[HSE06] c-silicon, nitrogen interstitial paired with substitutional germanium, charge 0, spin 1/2, about Cs symmetry, nucleus: Si with 4 Si at 2.36 to 2.45 Å, 5.67 Å from the atom with the most spin (remark: the isotropic part lacks core polarization): isotropic hyperfine interaction with the ²⁹Si nucleus = -86.8 MHz, ²⁹Si anisotropic hyperfine parameter b (with A∥ = a + 2b) = -6.36 MHz
[HSE06] ZrPtSi (Pnma, #62), at the r2SCAN equilibrium geometry, lattice constants ordered b < a < c (remark: its Fermi surface is small, so slight doping could change this greatly): specific Sharvin conductance, (001) plane = 0.0410 ×10¹⁵ S/m², specific Sharvin conductance, (100) plane = 0.0382 ×10¹⁵ S/m², specific Sharvin conductance, (010) plane = 0.0600 ×10¹⁵ S/m², specific Sharvin conductance, (110) plane = 0.0566 ×10¹⁵ S/m², specific Sharvin conductance, (101) plane = 0.0402 ×10¹⁵ S/m², specific Sharvin conductance, (011) plane = 0.0565 ×10¹⁵ S/m²
[DD-RSH-CAM] molybdenite (molybdenum disulfide) (P63/mmc, #194), potassium-on-molybdenum substitution (remark: a further charge may be stable): most positive thermodynamically stable charge state = 0.00 e
[HSE06 on r2SCAN geometries] InGaZnO4 (amorphous), O atom (bonded to 1 In, 1 Ga and 1 Zn; 3.37 Å from the defect) at interstitial H (charge -1; as H on metal; nearest metals Zn at 1.6 Å, Ga at 1.9 Å, Zn at 2.7 Å, Zn at 3.0 Å and Zn at 3.6 Å) (remark: such values missed their lab check; a learned potential made the glass; usually not the lowest form at this charge): oxygen-17 quadrupolar coupling C_Q = 4.34 MHz